Computed values

crystal	space group	system	functional	computed bandgap energy [eV]	measured
rhombohedral LuScSe2	R-3m, #166	-	MS-B86bl	0.00	-
monoclinic Mg2AgZn2Hg	C2/m, #12	biaxial ε∥ = +1.5%, (001) plane	HSE	0.00	-
cubic ReMn2Ga	Fm-3m, #225	-	WC	0.00	-
orthorhombic Ga3AlAs2P2	Pmm2, #25	-	M06	2.61	-
LiMgPtP	F-43m	-	rev-vdW-DF2	0.00	-
monoclinic SrCa2PbTe2Se2	P2/m, #10	-	GW (G0W0@PBEsol)	2.72	-
hexagonal YPd2Al	P63/mmc, #194	P = 9 GPa	HSE12	0.00	-
monoclinic RuPSe	P21/c, #14	P = 6 GPa	GLLB-SC	0.42	-
RuB	P-6m2	+1% biaxial strain in the (10-10) plane	SG4	0.00	-
FrAu3S2	P-3m1	on the lattice of FrAg3S2	DD-RSH-CAM+SOC	2.95	-
cubic Ti3Al	Pm-3m, #221	fixed Ti3In cell	HISS	0.00	unstrained Ti3Al (P63/mmc): band gap 0 eV (metallic, no gap)
RbMgSbCl6	P312	-	r2SCAN0	5.24	-